First-principles data

compound & symmetry & case & functional & remark & result \\
\hline
SiMe3(OEt) adsorbed on bare α-MoO3(010) & - & adsorbed as the whole molecule, 0.77 per square nanometre & rev-vdW-DF2//r2SCAN+rVV10 & not checked against measurements; the gap nearly closes, so it's sensitive to the cell and method; at best metastable, as a reacted form is lower in r2SCAN+rVV10 & adsorption energy (negative if bound) -0.31 eV \\
fluorinated α-Al2O3 (0001) surface with an F coverage of 15.3 nm⁻² & - & ligand transfer F* + Hacac → acac* + HF, which hands acac to a top Al atom (originally bonded to 3 O and 3 F), 1.37 nm^2 surface supercell & r2SCAN+rVV10 & - & ZPVE correction to the adsorption energy before reaction 0 eV \\
GaN & - & N-site vacancy adjacent to a H interstitial, charge +1, spin 1/2, about Cs symmetry, nucleus: N with 4 Ga at 1.92 to 1.95 Å, 1.92 Å from the atom with the most spin, mean of 4 alike & DD-PBE0 on HSE06 geometries & this charge is never the stable one & isotropic ¹⁴N hfcc 19.3 MHz; ¹⁴N dipolar HFCC A_dip (A∥ = A_iso + 2A_dip) 2.65 MHz; ¹⁴N NQCC 0.34 MHz; spin-up minus spin-down electron count in the atom's Voronoi cell 0.056 electrons \\
the aqueous cleavage of the Si-N bond of Si(NH2)3-N(SiH3)2 (a cluster model of silicon nitride) by NH3 & - & 3 further explicit waters, etchant at 1 mol/L, associative path & r2SCAN-D4/SMD//B3LYP-D4 & this method missed its lab check; in ωB97M-V/SMD it lies below a neighboring minimum, so is no barrier from that side & Gibbs energy at 25 °C of the second transition state, where the silicon–nitrogen bond forms, referenced to infinitely separated reactants 63.1 kJ mol⁻¹ \\
cubic Ta & Im-3m & free-standing (110) slab, 1.4 nm thick,, conduction along [1-1-1] at 300 K, 6 atomic planes thick & PBEsol on rescaled r2SCAN geometries & not checked against measurements & width-normalized ballistic conductance 24.4 G₀/nm; ballistic electrical conductance divided by cross-section area 1.36 ×10¹⁵ S/m²; specific ballistic conductance (G/A) divided by its bulk value 0.755; (σ/τ)/(σ/τ)_bulk at equal constant τ 0.591 \\
amorphous SiO2 with 4.1 OH/nm² & - & reaction O-H* + AlCl3 → O-AlCl2* + HCl at a full inhibitor layer of (dimethylamino)trimethylsilane (bound by SiMe3(NMe2) + H* → SiC3H9* + C2H7N; 2.8 per nm²), less one molecule per cell,, simulation cell cross-section 1.45 nm² & optB88-vdW//r2SCAN+rVV10 & not checked against measurements; one patch of a glass that a learned potential made; the slab has a lower form & TS energy relative to separated reactants -0.83 eV; ΔE‡ (from the adsorbed state) 0.65 eV; shift of the transition-state energy by the inhibitor, inhibited less uninhibited surface, each at its best site 0.25 eV; reaction energy from the separated reactants to the adsorbed products -1.39 eV; ΔE_rxn (separated reactants → separated products) -0.95 eV \\
(110) 180° domain wall in tetragonal BaTiO3 & - & -1.5% epitaxial strain, polar axis along the film normal & r2SCAN+rVV10 & - & d_mean(Ba) inside a domain 2.825 Å; d_mean(Ti) inside a domain 2.001 Å; Ba mean bond length (domain wall) 2.824 Å; Ti mean bond length (domain wall) 2.000 Å; mean bond length lav of Ba at the top of the barrier to domain-wall motion 2.823 Å; mean bond length lav of Ti at the top of the barrier to domain-wall motion 1.998 Å \\
a rearranged form of bare β-Ga2O3(010), after replacing 5.1 O per nm² by 2 F each & - & 1.37 nm² cell & r2SCAN+rVV10 & a rebuilt layer, which a real surface needn't reach & valence band maximum of the slab's upper half relative to vacuum -8.56 eV; LUMO energy of the top half of the slab with respect to the vacuum level -4.37 eV \\
polar Pca2₁ phase of HfO2 with 6.25 cat.% Sc and compensating vacancies on 1.56% of O sites & - & (111)-oriented film at -2% biaxial strain, single Hf30Sc2O63 special quasirandom structure & r2SCAN meta-GGA & not checked against measurements & lattice constant a 5.190 Å; b-axis length 4.991 Å; cell length c 5.048 Å \\
Si(111):Cl with one Cl on every top-layer Si atom, plus 3.5 adsorbed Cl per nm² & - & reaction 1/2 Cl2(g) → Cl(surface), 1.15 nm^2 surface supercell & (RPA+rSE)@PBEsol//r2SCAN+rVV10 & r2SCAN+rVV10 missed its lab check on metals; a rebuilt layer, which a real surface needn't reach & integral reaction energy at this coverage, averaged from zero coverage -0.78 eV \\
H atom transfer from adsorbed COOH to the Al-terminated Al3Ta(110) surface, leaving CO2* & - & - & harmonic transition-state theory on RPBE//rev-vdW-DF2 & further bonds break past the saddle & lg(k_fwd/s⁻¹) at 200 °C 1.7; lg(k_fwd/s⁻¹) at 300 °C 3.6; lg(k_fwd/s⁻¹) at 400 °C 4.9; lg(k_rev/s⁻¹) at 300 °C, site-normalised, unit coverages 4.4 \\
gaseous CoH & - & name: cobalt monohydride & ωB97X-D3(BJ) & - & energy of zero-point vibrations 0.109 eV; harm. freq. 1759 cm^-1 \\